DFT results

## La2Au2GeSn in P3m1
PET-MAD-S 1.6 (machine-learned potential) results
elastic stiffness constant C44: 35.34 GPa
Poisson's ratio νH in the Hill approximation: 0.301
polycrystalline longitudinal sound velocity: 3.388 km/s
isotropic aggregate VS: 1.807 km/s
Debye temperature (elastic): 204.5 K

## MnO in I-4m2, #119, +1.5% isotropic strain within the (001) plane
LDA results
remark: doubtful: the average over energy may be far from the value at the Fermi level itself, and can even change the other way
density of states within about 0.4 eV of the Fermi energy: 0.097 states/eV per atom

## VSe2 in R-3m, on the lattice of TaSe2
PBE+D3(BJ) results
net magnetic moment μ: 0.28 μB/atom

## Cd2LiGe in F-43m, #216, under 3 GPa pressure
r2SCAN results
volume: 18.5 Å³ per atom